Computed values

When a film with its surfaces parallel to the (10-11) planes of aluminium diboride (AlB2) (around 12 angstroms thick, outermost aluminum swapped out for zirconium) is calculated with GGA-PBEsol, the density of states within about 0.2 eV of the Fermi level is 0.207 states/eV per atom.
When the (0001) face of hcp elemental cadmium in P6_3/mmc, hexagonal (10.6 Å thick film) is calculated with RPBE (remark: doubtful), the density of states within about 0.2 eV of the Fermi level is 0.322 states/eV per atom.
We ran PBE+D4 on the (001) face of orthorhombic AlCu in Pmmn, orthorhombic (10.3 Å thick film) and found that its density of states within about 0.2 eV of the Fermi level is 0.357 states/eV per atom.
When the (11-20) face of hexagonal TaPbSe2 in P-6m2, hexagonal (3.5 Å thick film) is calculated with GGA-PBE (remark: doubtful), the density of states within about 0.2 eV of the Fermi level is 0.504 states/eV per atom.
When SrAl4 in I4/mmm is calculated with GGA-PBEsol, the density of states within about 0.2 eV of the Fermi level is 0.255 states/eV per atom.
We ran LDA on trigonal Ge2Al2S5 in P-3m1, trigonal (remark: doubtful) and found that its density of states within about 0.2 eV of the Fermi level is 0.036 states/eV per atom.
We ran LDA on the (0001) face of hexagonal Ti3Pb in P6_3/mmc, hexagonal (7.1 Å thick film) and found that its density of states within about 0.2 eV of the Fermi level is 1.916 states/eV per atom.
When rhombohedral Ag2In in R3m, rhombohedral is calculated with LDA, the density of states within about 0.2 eV of the Fermi level is 0.298 states/eV per atom and the mean Fermi velocity is 10.64 10⁵ m/s.
When the (001) surface of TiWAl in Fmm2 (7.0 Å film) is calculated with WC, the density of states within about 0.2 eV of the Fermi level is 1.364 states/eV per atom.
When tetragonal IrCoAl2 in P4/mmm, tetragonal is calculated with GGA-PBEsol, the density of states within about 0.2 eV of the Fermi level is 0.314 states/eV per atom, the mean Fermi velocity is 3.927 10⁵ m/s, the spin polarisation near the Fermi level is 14.65 % and the largest spin moment on one atom is 0.245 μB.
We ran GGA-PBEsol on the (001) face of monoclinic RuNiGe2 in P2_1, monoclinic (4.7 Å thick film) (remark: doubtful) and found that its density of states within about 0.2 eV of the Fermi level is 0.467 states/eV per atom.
We ran AM05 on hexagonal ordered Ta0.5Nb0.5N in P-6m2, hexagonal and found that its density of states within about 0.2 eV of the Fermi level is 0.080 states/eV per atom.
We ran LDA on a (001) film of Fe3Ni2 (about 13 Å thick ({100} on the underlying tetragonal axes), with Pt for the outermost Ni) and found that its density of states within about 0.2 eV of the Fermi level is 1.161 states/eV per atom, its spin polarisation near the Fermi level is -15.33 % and its largest spin moment on one atom is 2.530 μB.
When a film with its surfaces parallel to the (100) planes of MgPb (about 11 Å thick, orientation given in the ordered crystal's axes, with zinc in place of the outermost magnesium) is calculated with GGA-PBEsol, the density of states within about 0.2 eV of the Fermi level is 0.430 states/eV per atom.
We ran r²SCAN on the (100) surface of AgInSe2 in P4/nmm (5.9 Å film) and found that its density of states within about 0.2 eV of the Fermi level is 0.590 states/eV per atom.
We ran PBE+D4 on the (11-20) face of rhombohedral Al2CS in R-3m, rhombohedral (8.0 Å thick film) (remark: doubtful) and found that its density of states within about 0.2 eV of the Fermi level is 0.068 states/eV per atom.
When the (010) face of orthorhombic molybdenum diphosphide (MoP2) in Cmc2_1, orthorhombic (5.6 Å thick film) is calculated with GGA-PBEsol, the density of states within about 0.2 eV of the Fermi level is 0.599 states/eV per atom.
We ran RPBE on the (100) face of orthorhombic PtNiGeSi in Pmn2_1, orthorhombic (3.5 Å thick film) and found that its density of states within about 0.2 eV of the Fermi level is 0.643 states/eV per atom.
When an ultrathin sheet of trigonal HfSTe in P3m1, trigonal (1-layer slab) is calculated with PBE+D3(BJ), the density of states within about 0.2 eV of the Fermi level is 0.226 states/eV per atom.
We ran r²SCAN+SOC on the (11-20) surface of WC-type TaC in P-6m2 (9.1 Å film) and found that its density of states within about 0.2 eV of the Fermi level is 0.471 states/eV per atom.
We ran revPBE on the (001) face of rock salt germanium carbide in Fm-3m, cubic (6.5 Å thick film) (remark: doubtful) and found that its density of states within about 0.2 eV of the Fermi level is 0.448 states/eV per atom.
When Ir2Pd3 in Immm is calculated with GGA-PBEsol, the density of states within about 0.2 eV of the Fermi level is 1.357 states/eV per atom.
We ran GGA-PBEsol on the (100) face of tetragonal CrFeAs in P4/nmm, tetragonal (5.4 Å thick film) (remark: doubtful) and found that its density of states within about 0.2 eV of the Fermi level is 1.197 states/eV per atom, its spin polarisation near the Fermi level is -25.61 % and its largest spin moment on one atom is 2.902 μB.
When the (110) face of tetragonal V2MnFe in P4/mmm, tetragonal (6.0 Å thick film) is calculated with GGA-PBE (remark: doubtful), the density of states within about 0.2 eV of the Fermi level is 1.015 states/eV per atom, the spin polarisation near the Fermi level is -30.29 % and the largest spin moment on one atom is 1.125 μB.